Simulation summary

[r2SCAN] HfNiSi2 (P4/mmm, tetragonal), on the lattice of TiNiSi2: computed band gap Eg = 0.00 eV
[PBEsol] WNbSi2 (Immm) (remark: without LO-TO splitting): maximum zone-center phonon frequency (no LO-TO splitting) = 404 1/cm